First-principles data

We ran HSE06 hybrid DFT on La on Hf's site next to interstitial F in monoclinic HfO2 [P21/c] (remark: shallow levels aren't counted) and found that its q_min (most negative stable charge) is -2 e. When the (B_Si + Hf_Si) complex in α-quartz silicon(IV) oxide is calculated with HSE06 hybrid DFT (remark: shallow levels aren't counted), the q_min (most negative stable charge) is -1 e. When the point defect Y_Hf in monoclinic hafnium zirconate [Pc, no. 7] (ordered alloy phase) is calculated with HSE06 hybrid DFT (remark: shallow levels aren't counted), the q_min (most negative stable charge) is -1 e. We ran HSE06 hybrid DFT on S on O's site next to a vacancy of O in beta-Ga2O3 [C2/m] (remark: shallow levels aren't counted) and found that its q_min (most negative stable charge) is 0 e. We ran HSE06 hybrid DFT on the point defect Ge_Al in corundum (aluminum(III) oxide) (remark: some electrons of Ge_Al(-3) may be the host's own; shallow levels aren't counted) and found that its q_min (most negative stable charge) is -3 e. When the (Se_P + V_P) complex in cubic indium monophosphide [F-43m, no. 216] is calculated with HSE06 hybrid DFT (remark: the host may rearrange around Se_P–v_P(0); shallow levels aren't counted), the q_min (most negative stable charge) is 0 e. We ran HSE06 hybrid DFT on a vacancy of Si next to a vacancy of Si in 4H-SiC [P63mc] (remark: v_Si–v_Si(-4) can rearrange into a lower defect; v_Si–v_Si(-4) may not be converged; shallow levels aren't counted) and found that its q_min (most negative stable charge) is -4 e. We ran HSE06 hybrid DFT on the (Al_Zr + Sc_Zr) complex in monoclinic zirconium(IV) oxide [P21/c, no. 14] (remark: shallow levels aren't counted) and found that its q_min (most negative stable charge) is -2 e.